DFT (r2SCAN) run on amorphous indium gallium zinc oxide with an atomic ratio of In:Ga:Zn = 2:3:1, O atom (bonded to 2 In and 2 Zn; 3.31 Å from the defect) at an O vacancy holding one H (charge -1; as H on metal; the missing O was bonded to 1 In, 1 Ga and 2 Zn; nearest metals Zn at 1.8 Å, Zn at 1.9 Å, Ga at 2.1 Å, In at 2.4 Å and In at 3.4 Å) (remark: not checked against measurements; a learned potential made the glass; metals trap two of the electrons, and in HSE06 such forms are almost never as stable as charge +1; without the cell's charged background, about 0.2 eV higher per unit of positive charge; with the core hole its sign may differ) finished: initial-state O 1s binding energy relative to the average for oxygen in the defect-free film = -0.33 eV, initial-state O 1s core-level binding energy shift relative to the same atom in the defect-free structure = 0.02 eV
DFT (r2SCAN) run on amorphous Ga-Zn oxide (Ga:Zn = 2:1), O atom (bonded to 2 Ga and 1 Zn; 3.53 Å from the defect) at interstitial H (charge -1; as H on metal; nearest metals Ga at 1.6 Å, Zn at 1.8 Å, Zn at 3.0 Å, Ga at 3.4 Å and Ga at 3.4 Å) (remark: not checked against measurements; a learned potential made the glass; usually not the lowest form at this charge; without the cell's charged background, about 0.2 eV higher per unit of positive charge; with the core hole its sign may differ) finished: initial-state O 1s binding energy relative to the average for oxygen in the defect-free film = -0.04 eV, initial-state O 1s core-level binding energy shift relative to the same atom in the defect-free structure = -0.03 eV